- HF2⁻ attack on a Sn(OH)3-OSn(OH)3 cluster representing SnO2 with Sn–O bond rupture in aqueous medium, no further explicit waters, etchant at 1 mol/L, a path on which the metal first binds the new group: ωB97M-V/C-PCM//B3LYP-D4 (remark: this method missed its lab check; the change with temperature is unreliable; the metal has fewer neighbors than in many solids, so may react far more easily than its film; the metal may hold too few waters; with so few waters the separated reactants lie too high, so the etchant seems too reactive; ωB97M-V's barriers on metals are below measured ones; forms with a further bridge, which can be much lower, were left out) log10 of the Eyring rate constant per bond (s⁻¹) at 80 °C and 1 M etchant -4.8
- the aqueous oxidation of the Ge-Ge bond of GeH(GeH3)2-GeH3 (a cluster model of germanium) by HO2⁻, 3 further explicit waters, etchant at 1 mol/L, one-step oxidation: LC-ωPBE-D3(BJ)/SMD//B3LYP-D4 (remark: this method missed its lab check; the change with temperature is unreliable; ωB97M-V's barriers for Ge and SiGe are far above those from measured etch rates) log10 of the Eyring rate constant per bond (s⁻¹) at 80 °C and 1 M etchant -10.8
- Si–Si oxidation reaction between the HO2⁻ anion and the Si(SiH3)2(OH)–SiH3 molecular cluster model of silicon in water, 4 further explicit waters, etchant at 1 mol/L, multistep oxidation: PBE0-D3(BJ)/SMD//B3LYP-D4 (remark: this method missed its lab check; the change with temperature is unreliable) log10 of the Eyring rate constant per bond (s⁻¹) at 80 °C and 1 M etchant 6.2
- H2PO4⁻-assisted Si–O hydrolysis step in the aqueous etching of SiO2 (modeled by the SiF3-OSiH3 cluster), 3 further explicit waters, etchant at 1 mol/L, associative path: r²SCAN-D4/SMD//B3LYP-D4 (remark: this method missed its lab check; the change with temperature is unreliable) log10 of the Eyring rate constant per bond (s⁻¹) at 80 °C and 1 M etchant 5.8, log10 of the Eyring rate constant per bond (s⁻¹) at 160 °C and 1 M etchant 6.6
- H2SO4-mediated Si–N bond cleavage in the Si(NH2)3-NHSiH3 cluster model of SiN_x in water, 3 further explicit waters, etchant at 1 mol/L, its parts already together, associative path: LC-ωPBE-D3(BJ)/SMD//B3LYP-D4 (remark: this method missed its lab check; the change with temperature is unreliable; probably overstates the barrier, as another protonated group would leave first; ωB97M-V's Si-N barriers are far below those from measured etch rates) base-10 logarithm of the per-bond Eyring rate in s⁻¹ at 80 °C and a pre-associated etchant concentration of 1 mol L⁻¹ 3.6, base-10 logarithm of the per-bond Eyring rate in s⁻¹ at 160 °C and a pre-associated etchant concentration of 1 mol L⁻¹ 5.4
- aqueous reaction between the OH⁻ anion and GeH3-H that breaks the Ge–H bond, 3 further explicit waters, etchant at 1 mol/L, associative path: DLPNO-CCSD(T)/CBS//B3LYP-D4 plus ωB97M-V/SMD solvation (remark: this method missed its lab check; the change with temperature is unreliable; rough, as its top isn't a saddle; ωB97M-V's barriers for Ge and SiGe are far above those from measured etch rates) log10 of the Eyring rate constant per bond (s⁻¹) at 80 °C and 1 M etchant -7.4
- aqueous cleavage of the Ge-S bond of Ge(OH)3-SGeH3 (a cluster model of sulfur-passivated germanium) by water, 3 further explicit waters, in pure water, associative path: r²SCAN-D4/SMD//B3LYP-D4 (remark: this method missed its lab check; the change with temperature is unreliable) log10 of the per-bond transition state theory rate in s⁻¹ at 80 °C in pure H2O 0.0, log10 of the per-bond transition state theory rate in s⁻¹ at 160 °C in pure H2O 0.5
- aqueous oxidation of the Si-Si bond of Si(SiH3)(OH)2-SiH3 (a cluster model of silicon) by H2O2 with H3O⁺, 3 further explicit waters, etchant at 1 mol/L, its parts already together, multistep oxidation: ωB97M-V/C-PCM//B3LYP-D4 (remark: this method missed its lab check; the change with temperature is unreliable) base-10 logarithm of the per-bond Eyring rate in s⁻¹ at 80 °C and a pre-associated etchant concentration of 1 mol L⁻¹ -2.0
- the aqueous cleavage of the Ge-S bond of GeH2(OH)-SGeH3 (a cluster model of GeS2) by HBr, 3 further explicit waters, etchant at 1 mol/L, its parts already together, direct path with no adduct: PBE0-D3(BJ)/SMD//B3LYP-D4 (remark: this method missed its lab check; the change with temperature is unreliable) base-10 logarithm of the per-bond Eyring rate in s⁻¹ at 80 °C and a pre-associated etchant concentration of 1 mol L⁻¹ 1.7
- OH⁻ attack on a Si(OSiH3)3-OSiH3 cluster representing SiO2 with Si–O bond rupture in aqueous medium, 3 further explicit waters, etchant at 1 mol/L, associative path: LC-ωPBE-D3(BJ)/SMD//B3LYP-D4 (remark: this method missed its lab check; the change with temperature is unreliable) log10 of the Eyring rate constant per bond (s⁻¹) at 80 °C and 1 M etchant 1.7
- OH⁻ attack on a Ga(OH)2(H2O)-PH2 cluster representing GaP with Ga–P bond rupture in aqueous medium, 4 further explicit waters, etchant at 1 mol/L, hydrolysis: LC-ωPBE-D3(BJ)/SMD//B3LYP-D4 (remark: this method missed its lab check; the change with temperature is unreliable; the vibrations don't confirm a saddle; the metal has fewer neighbors than in many solids, so may react far more easily than its film; the metal may hold too few waters; ωB97M-V's barriers on metals are below measured ones) log10 of the Eyring rate constant per bond (s⁻¹) at 80 °C and 1 M etchant -0.7
- aqueous cleavage of the B-O bond of B(OH)2-OPO(OH)2 (a cluster model of borophosphosilicate glass) by HF, 3 further explicit waters, etchant at 1 mol/L, associative path: r²SCAN-D4/SMD//B3LYP-D4 (remark: this method missed its lab check; the change with temperature is unreliable) log10 of the Eyring rate constant per bond (s⁻¹) at 80 °C and 1 M etchant 9.0
- aqueous scission of the silicon–nitrogen bond in Si(CH3)(OH)2-NHSiH3 (a molecular model for SiCN) by HF in the presence of H3O⁺, 3 further explicit waters, etchant at 1 mol/L, its parts already together, associative path: PBE0-D3(BJ)/SMD//B3LYP-D4 (remark: this method missed its lab check; the change with temperature is unreliable; ωB97M-V's Si-N barriers are far below those from measured etch rates) base-10 logarithm of the per-bond Eyring rate in s⁻¹ at 80 °C and a pre-associated etchant concentration of 1 mol L⁻¹ 7.5
- Ge(GeH3)(OH)2-H + H2O2 reaction (Ge–H oxidation, aqueous, Ge cluster model), 3 further explicit waters, etchant at 1 mol/L, one-step oxidation: PBE0-D3(BJ)/SMD//B3LYP-D4 (remark: this method missed its lab check; the change with temperature is unreliable; B3LYP-D4 and ωB97M-V disagree, so the saddle may be misplaced; ωB97M-V's barriers for Ge and SiGe are far above those from measured etch rates) log10 of the Eyring rate constant per bond (s⁻¹) at 80 °C and 1 M etchant -7.4
- ring opening of SiF2O(SiH2O) (a cluster model for strained SiO2) by HF in water at the Si–O bond of SiF2-O, 3 further explicit waters, etchant at 1 mol/L, associative path: PBE0-D3(BJ)/SMD//B3LYP-D4 (remark: this method missed its lab check; the change with temperature is unreliable; rough, as its top isn't a saddle) log10 of the Eyring rate constant per bond (s⁻¹) at 80 °C and 1 M etchant 6.2
- the aqueous cleavage of the Ge-H bond of GeH(GeH3)2-H (a cluster model of germanium) by HF2⁻, 4 further explicit waters, etchant at 1 mol/L, direct path with no adduct: r²SCAN-D4/SMD//B3LYP-D4 (remark: this method missed its lab check; the change with temperature is unreliable; ωB97M-V's barriers for Ge and SiGe are far above those from measured etch rates) log10 of the Eyring rate constant per bond (s⁻¹) at 80 °C and 1 M etchant -6.7
- aqueous cleavage of the Si-O bond of Si(OSi(OH)3)2F-OSi(OH)3 (a cluster model of SiO2) by OH⁻, 3 further explicit waters, etchant at 1 mol/L, associative path: PBE0-D3(BJ)/SMD//B3LYP-D4 (remark: this method missed its lab check; the change with temperature is unreliable) log10 of the Eyring rate constant per bond (s⁻¹) at 80 °C and 1 M etchant 3.5
- HF2⁻ attack on a SiF3-OSi(OH)2F cluster representing SiO2 with Si–O bond rupture in aqueous medium, 3 further explicit waters, etchant at 1 mol/L, associative path: r²SCAN-D4/SMD//B3LYP-D4 (remark: this method missed its lab check; the change with temperature is unreliable) log10 of the Eyring rate constant per bond (s⁻¹) at 80 °C and 1 M etchant 9.4
- aqueous-phase Si–Si bond scission by water (aided by H3PO4) in the SiH(SiH3)2-SiH3 cluster model of Si, 3 further explicit waters, etchant at 1 mol/L, associative path: LC-ωPBE-D3(BJ)/SMD//B3LYP-D4 (remark: this method missed its lab check; the change with temperature is unreliable) log10 of the Eyring rate constant per bond (s⁻¹) at 80 °C and 1 M etchant -14.1, log10 of the Eyring rate constant per bond (s⁻¹) at 160 °C and 1 M etchant -11.0
- reaction of Si(OH)3-SiH3 with H2O2/HCl in water (Si-Si bond oxidation, silicon cluster model), 3 further explicit waters, etchant at 1 mol/L, its parts already together, multistep oxidation: LC-ωPBE-D3(BJ)/SMD//B3LYP-D4 (remark: this method missed its lab check; the change with temperature is unreliable) base-10 logarithm of the per-bond Eyring rate in s⁻¹ at 80 °C and a pre-associated etchant concentration of 1 mol L⁻¹ -4.6
- aqueous cleavage of the Si-O bond of SiF2-O in the ring SiF2O(SiH2O)4 (a cluster model of SiO2) by HF with H3O⁺, 3 further explicit waters, etchant at 1 mol/L, its parts already together, associative path: ωB97M-V/C-PCM//B3LYP-D4 (remark: this method missed its lab check; the change with temperature is unreliable) base-10 logarithm of the per-bond Eyring rate in s⁻¹ at 80 °C and a pre-associated etchant concentration of 1 mol L⁻¹ 1.3
- reaction of OH⁻ with GeH(GeH3)2-H (a germanium cluster model) in water that breaks the Ge–H bond, 3 further explicit waters, etchant at 1 mol/L, direct path with no adduct: DLPNO-CCSD(T)/CBS//B3LYP-D4 plus ωB97M-V/SMD solvation (remark: this method missed its lab check; the change with temperature is unreliable; rough, as its top isn't a saddle; ωB97M-V's barriers for Ge and SiGe are far above those from measured etch rates) log10 of the Eyring rate constant per bond (s⁻¹) at 80 °C and 1 M etchant -8.5
- oxidation of the Si–Ge bond in the SiGe cluster model SiH2(OH)-Ge(SiH3)3 by H2O2 in aqueous solution, 3 further explicit waters, etchant at 1 mol/L, multistep oxidation: r²SCAN-D4/SMD//B3LYP-D4 (remark: this method missed its lab check; the change with temperature is unreliable; ωB97M-V's barriers for Ge and SiGe are far above those from measured etch rates) log10 of the Eyring rate constant per bond (s⁻¹) at 80 °C and 1 M etchant 2.4
- rupture of the Si–N linkage upon OH⁻ attack on Si(NH2)3–N(SiH3)2 (a molecular model of silicon nitride) in aqueous media, 3 further explicit waters, etchant at 1 mol/L, associative path: DLPNO-CCSD(T)/CBS//B3LYP-D4 plus ωB97M-V/SMD solvation (remark: this method missed its lab check; the change with temperature is unreliable; ωB97M-V's Si-N barriers are far below those from measured etch rates) log10 of the Eyring rate constant per bond (s⁻¹) at 80 °C and 1 M etchant 1.4